Computed values

Within HSE06, Zn on Sn's site in rutile SnO2 in P42/mnm (charge +1, spin 3/2, about Cs symmetry, nucleus: Zn with 3 O at 1.94 to 1.95 Å, part of the defect, 2.36 Å from the atom with the most spin) (remark: a lower, rearranged state exists; the isotropic part lacks core polarization) is found to have a zinc-67 hyperfine interaction along the principal axis of weakest coupling of -4.68 MHz, a principal component of A(⁶⁷Zn) with the second-largest absolute value of -5.22 MHz and a principal component of A(⁶⁷Zn) with the largest absolute value of -5.73 MHz.
Interstitial Zn in diamond-cubic Ge in Fd-3m (at the measured lattice, charge +1, spin 1/2, about Td symmetry, nucleus: Zn with 10 Ge at 2.56 to 2.88 Å, part of the defect and with the most spin) was studied in HSE06 (remark: probably depends on the cell's size; the isotropic part lacks core polarization), where its zinc-67 hyperfine interaction along the principal axis of weakest coupling equals 853 MHz, its principal component of A(⁶⁷Zn) with the second-largest absolute value equals 853 MHz and its principal component of A(⁶⁷Zn) with the largest absolute value equals 853 MHz.
Y on Al's site next to Zn on Al's site in alpha-Al2O3 in R-3c (charge 0, spin 1/2, about C1 symmetry, nucleus: Zn with 5 O at 1.90 to 2.24 Å, part of the defect, 2.42 Å from the atom with the most spin) was studied in HSE06 (remark: the isotropic part lacks core polarization), where its zinc-67 hyperfine interaction along the principal axis of weakest coupling equals -11.1 MHz, its principal component of A(⁶⁷Zn) with the second-largest absolute value equals -13.1 MHz and its principal component of A(⁶⁷Zn) with the largest absolute value equals -19.3 MHz.
Cu on Zn's site next to Mg on Zn's site in wurtzite ZnO in P63mc (charge 0, spin 1/2, about C1 symmetry, nucleus: Zn with 4 O at 1.96 to 1.99 Å, 3.17 Å from the atom with the most spin) was studied in HSE06 (remark: the isotropic part lacks core polarization), where its zinc-67 hyperfine interaction along the principal axis of weakest coupling equals -1.66 MHz, its principal component of A(⁶⁷Zn) with the second-largest absolute value equals -1.86 MHz and its principal component of A(⁶⁷Zn) with the largest absolute value equals -2.36 MHz.